Calculated properties

V2CuTe4 (Pm) by r²SCAN => second-highest principal plasma energy divided by the highest 0.81, solar-weighted absorptance of a planar surface 61 %, light transmittance τ_v of a layer of thickness 10 nm under daylight illumination 41 %, localized surface plasmon resonance quality factor −ε_1/ε_2 at 633 nm 0.00, reflectance (633 nm) 37 %, absolute reflectance anisotropy between polarizations at 633 nm 7 points
MoW4 (I4/m) by r²SCAN => second-highest principal plasma energy divided by the highest 1, solar-weighted absorptance of a planar surface 38 %, light transmittance τ_v of a layer of thickness 200 nm under daylight illumination 0.00 %, localized surface plasmon resonance quality factor −ε_1/ε_2 at 555 nm 0.00, reflectance (555 nm) 57 %, absolute reflectance anisotropy between polarizations at 555 nm 0 points